Calculated properties

When rhombohedral BiSnTe3 (R-3, rhombohedral) is calculated with rVV10, the C44 is 12.47 GPa and the ν_VRH is 0.293.

When Ti2Pt2NiCuAl2 (P-4m2) is calculated with HSEsol, the C33 is 220.4 GPa, the C44 is 25.65 GPa, the ν_VRH is 0.429, the polycrystalline longitudinal sound velocity is 4.862 km/s, the S-wave velocity of the polycrystalline material is 1.709 km/s and the Debye temperature derived from elastic moduli is 241.4 K.